DFT results

[r2SCAN+rVV10] KRaAsS4 in P2_1/m, No. 11: theoretical band gap = 2.16 eV
[r2SCAN+rVV10] Rb2PbCl4F2 in C2/m, No. 12: distance to the next valence band = 0.01 eV
[r2SCAN+rVV10] Ca2LaIr in Cmcm, No. 63: permittivity at 633 nm (ε1) = -1.7, permittivity at 633 nm (ε2) = 13
[r2SCAN] Ta4MoAs4 in I4/m, No. 87: colour CIELAB (L*) = 75, colour CIELAB (a*) = 0.00, colour CIELAB (b*) = 6, colour CIELAB (C*) = 6
[r2SCAN+U] PbNiPuO6 in P-31c: field gradient Vzz (Pb) = -1.52 ×10²¹ V/m², field gradient's asymmetry (Pb) = 0.00, field gradient Vzz (Ni) = -1.20 ×10²¹ V/m², field gradient's asymmetry (Ni) = 0.00, quadrupole coupling size (Ni) = 4.68 MHz, highest NQR line (Ni) = 2.34 MHz
[r2SCAN] YTiZn2 in P4/mmm, No. 123: theoretical band gap = 0.00 eV
[r2SCAN] ZrTa5C6 in C2/m, No. 12: unscreened plasma energy of free electrons = 6.86 eV, least unscreened plasma energy over polarisations = 6.56 eV, lowest plasmon = 23.37 eV, plasmonic quality −ε1/ε2 at 633 nm = 0.98, sunlight absorbed by an opaque piece = 34 %, daylight through a 10 nm film = 52 %
[r2SCAN] Be4MnSe5 in I-4: largest spin moment within a sphere = 4.26 μB